DFT results

Compound  Space group  Method  Result
Al3CoTi2  #123  SOGGA  density of states within about 0.4 eV of the Fermi energy 0.759 states/eV per atom
AuBaSi2P3  #11  HSE06  theoretical minimum direct energy gap 2.010 eV
Li2NaSb  #225  HSE12  theoretical minimum direct energy gap 2.648 eV
ordered InTe0.5S0.5  #31  HSE06  theoretical minimum direct energy gap 1.948 eV